Calculated properties

Compound & Case & Theory & Remark & Segregation energy from the film's middle (negative if favorable) [eV per Sr] \\
\hline
freestanding ZrO$_2$ membrane with (101) faces and 6 cation layers, derived from the tetragonal P42/nmc polymorph & indexed on a 3.6 × 3.6 × 5.2 Å cell, with 2 H2O taken up on each face, doped with 1 Sr for Zr and 1 O vacancy per 45 Å² cell, dopants in the outermost cation layer & r²SCAN on r²SCAN+rVV10 geometries & the same calculation in r2SCAN+rVV10 missed its lab check; includes a rearrangement of a face with the dopants in the middle & -1.858 \\